{"formula": "Pb7Ni8GeI8O48", "sg": "P1", "xc": "HSE", "remark": "the magnetic order is undecided", "total magnetic moment per atom [μB per atom]": 0.11}
{"formula": "InNbTeO5(TeO3)", "sg": "Pca21", "xc": "r²SCAN", "total magnetic moment per atom [μB per atom]": 0.00}